Pd-Pt-Zn compound Pd4Pt3Zn2 in C2/m, monoclinic by r²SCAN => Im ε_inter at ħω = 3 eV 10, Im ε_inter at ħω = 5 eV 5.3
Zr-Fe-Ir-Zn compound ZrFeIr4Zn2 in P4/mmm, tetragonal by r²SCAN => calculated band-gap energy (incl. SOC) 0.00 eV
MgCdO2 in Pmmn by r²SCAN => avg. Bader vol. (Mg) 4.8 Å3, avg. Bader vol. (Cd) 13.3 Å3, avg. Bader vol. (O) 13.5 Å3
barium palladium silicide (Ba4Pd4Si3) in C2/c, monoclinic by r²SCAN => maximum ρλ over the transport axes 63.9 ×10⁻¹⁶ Ω m²